[r2SCAN] polar orthorhombic (Pca21) Hf0.5Zr0.5O2 with Ba on 3.12% of the cation sites and compensating vacancies on 1.56% of the O sites, (111) film at -2% biaxial strain, one quasi-random Zr16Hf15BaO63 cell, single domain, axis 1 the long one and 3 along the polarization as counted from fluorite (remark: not checked against measurements): piezoelectric tensor component e33 = -1.82 C/m2, piezoelectric tensor component e31 = -1.44 C/m2, piezoelectric tensor component e32 = -1.97 C/m2, piezoelectric tensor component e15 = -0.20 C/m2, piezoelectric tensor component e24 = 0.67 C/m2